Compound; Space group; System; Functional; Remark; Result
Ti3MoSi4; Pmmm; -; LDA; -; DOS near EF (about ±0.4 eV) 0.648 states/eV per atom
Ti3AlC2; P63/mmc; -; LDA; -; DOS near EF (about ±0.4 eV) 0.329 states/eV per atom
eta-Ti₄Cu₂O; -; Zn_Cu, 1 in 8; LDA; -; "DOS near EF (about ±0.4 eV) 0.940 states/eV per atom; M_tot per cell 0.000 Bohr magnetons; largest single-site spin moment (m_max) 0.000 Bohr magnetons"
Nb₂GaC MAX phase; P6₃/mmc; Pb_Ga, 1 in 8; r2SCAN+rVV10; -; DOS near EF (about ±0.4 eV) 0.401 states/eV per atom
Ca₅Y₃S₈; R3̄m; -; r2SCAN+SOC; -; DOS near EF (about ±0.4 eV) 0.265 states/eV per atom
CuTeSe; P2₁3; -; BLYP; -; DOS near EF (about ±0.4 eV) 0.626 states/eV per atom
SrPdSi; P2₁3; Ag_Pd, 1 in 16; r2SCAN+SOC; -; DOS near EF (about ±0.4 eV) 0.299 states/eV per atom
CaMg8Al4; C2/m; neutral Mg vacancy (12-fold site), 26-atom cell; r²SCAN; -; DOS near EF (about ±0.4 eV) 0.385 states/eV per atom
Pt₆PdSn; P4/mmm; neutral Sn_Pd, 32-atom cell; HSE06; -; DOS near EF (about ±0.4 eV) 0.726 states/eV per atom
VNb₂TaC₄; P4/mmm; -; HSE06; doubtful: the cells may differ in a second way, such as a distortion that only some of them made, so their differences needn't come from the stated change; DOS near EF (about ±0.4 eV) 0.364 states/eV per atom
Y₈PtP₃Te₄; R3̄m; -; SCAN+rVV10; -; DOS near EF (about ±0.4 eV) 0.503 states/eV per atom
ordered Ni₂Ge₀.₇₅Si₀.₂₅; Imm2; -; r2SCAN+rVV10; -; DOS near EF (about ±0.4 eV) 0.528 states/eV per atom